At the r2SCAN meta-GGA level, IrAl8 [I4/mmm, No. 139] shows a mean atomic volume of 15.2 Å3/atom. According to MACE-MPA-0 (machine-learned potential), NaCa2Ga4 [Immm, No. 71] (under biaxial strain of -0.75% in the (100) plane) (remark: doubtful: it relaxed to a cell whose proportions differ from the given one's by over 8%) has a mean atomic volume of 23.5 Å3/atom.